Simulation summary

Crystal  Case  Functional  Remark  Al 2p3/2 core-level shift with respect to the substrate line [eV]
bare (0001) surface of α-Al2O3  surface Al atom (bonded to 3 O, and to I of the adsorbate; 0.4 Å above the adsorbate-free surface's top heavy atom; one of 3 alike) beside reacted HfI4 (split into HfI3 (on Al and O) and I (on Al)), surface coverage 0.73 nm⁻²  PBEsol ΔSCF on r2SCAN+rVV10 geometries  its lab check passed, but had no case like this; other products may be lower  0.42